{"compound": "rock-salt ZrN", "experimental value": "linear thermal expansion coefficient 7.24 10⁻⁶/K (293 to 1373 K, porosity 4.4%), linear thermal expansion coefficient 7.24 10⁻⁶/K (293 to 1373 K, 4.4% porosity)", "method": "a learned potential, quasi-harmonic to first order, on a structure that the potential relaxed and DFT didn't", "MLIP-predicted CLTE at T = 300 K, averaged over the three axes [ppm/°C]": 6.1, "linear thermal expansivity α averaged over 300–1000 K with a machine-learned force field [ppm/°C]": 7.2, "mean Grüneisen constant at 300 K using a machine-learned force field": 1.80, "thermal pressure coefficient αK_T at 300 K (MLIP) [MPa/K]": 4.90, "lattice thermal expansion coefficient (1/a)(da/dT) at 300 K with an ML potential [ppm/°C]": 6.1, "b-axis CTE at 300 K (ML potential) [ppm/°C]": 6.1}
{"compound": "C40 VSi₂", "space_group": "P6₄22", "experimental value": "linear thermal expansion coefficient 11.2 10⁻⁶/K (298 K), linear thermal expansion coefficient 11.2 10⁻⁶/K (C40)", "method": "a learned potential, quasi-harmonic to first order, on a structure that the potential relaxed and DFT didn't", "MLIP-predicted CLTE at T = 300 K, averaged over the three axes [ppm/°C]": 8.3, "linear thermal expansivity α averaged over 300–1000 K with a machine-learned force field [ppm/°C]": 9.4, "mean Grüneisen constant at 300 K using a machine-learned force field": 1.57, "thermal pressure coefficient αK_T at 300 K (MLIP) [MPa/K]": 4.29, "lattice thermal expansion coefficient (1/a)(da/dT) at 300 K with an ML potential [ppm/°C]": 8.9, "b-axis CTE at 300 K (ML potential) [ppm/°C]": 8.9}